First-principles data

Yb2O2S in P-3m1, trigonal was studied in r2SCAN, where its n(S 3p) per atom summed over filled states equals 4.7 and its centre of gravity of the occupied S 3p states with respect to the top of the valence band equals -1.90 eV.
Within r2SCAN, BaBiF6 in R-3m, rhombohedral is found to have a n(Ba 5p) per atom summed over filled states of 6.0, a centre of gravity of the occupied Ba 5p states with respect to the top of the valence band of -10.66 eV, a n(Bi 6s) per atom summed over filled states of 1.5, a centre of gravity of the occupied Bi 6s states with respect to the top of the valence band of -8.14 eV, a n(Bi 6p) per atom summed over filled states of 0.9 and a centre of gravity of the occupied Bi 6p states with respect to the top of the valence band of -5.04 eV.
CaLa3Ni8 in R3m, rhombohedral was studied in r2SCAN, where its n(La 5d) per atom summed over filled states equals 2.7, its lanthanum 5d band centre (filled states only, Fermi level at zero) equals -2.71 eV, its n(La 4f) per atom summed over filled states equals 0.3, its lanthanum 4f band centre (filled states only, Fermi level at zero) equals -1.86 eV, its n(Ni 3d) per atom summed over filled states equals 8.9 and its nickel 3d band centre (filled states only, Fermi level at zero) equals -1.83 eV.
Within r2SCAN, Na3Y3PtO8 in R-3m, rhombohedral is found to have a n(Y 4d) per atom summed over filled states of 1.2, a centre of gravity of the occupied Y 4d states with respect to the top of the valence band of -3.03 eV, a n(Pt 5d) per atom summed over filled states of 7.7, a centre of gravity of the occupied Pt 5d states with respect to the top of the valence band of -3.27 eV, a n(O 2p) per atom summed over filled states of 5.0 and a centre of gravity of the occupied O 2p states with respect to the top of the valence band of -2.49 eV.
Within r2SCAN+rVV10, CsKBe2Cl6 in C2/c, monoclinic is found to have a n(Cs 5p) per atom summed over filled states of 6.0, a centre of gravity of the occupied Cs 5p states with respect to the top of the valence band of -5.72 eV, a n(K 3p) per atom summed over filled states of 6.0, a centre of gravity of the occupied K 3p states with respect to the top of the valence band of -11.09 eV, a n(Cl 3p) per atom summed over filled states of 5.5 and a centre of gravity of the occupied Cl 3p states with respect to the top of the valence band of -1.27 eV.
Nd2V2O4(SeO3)4·H2O in C2/c was studied in r2SCAN, where its n(Se 4p) per atom summed over filled states equals 2.1, its centre of gravity of the occupied Se 4p states with respect to the top of the valence band equals -4.71 eV, its n(O 2p) per atom summed over filled states equals 4.8 and its centre of gravity of the occupied O 2p states with respect to the top of the valence band equals -2.58 eV.
Within r2SCAN, NiSbS in P213 is found to have a n(S 3p) per atom summed over filled states of 4.6 and a sulfur 3p band centre (filled states only, Fermi level at zero) of -4.51 eV.
Rh2RuIrSe8 in P2/m, monoclinic was studied in r2SCAN, where its n(Se 4p) per atom summed over filled states equals 4.2 and its selenium 4p band centre (filled states only, Fermi level at zero) equals -4.83 eV.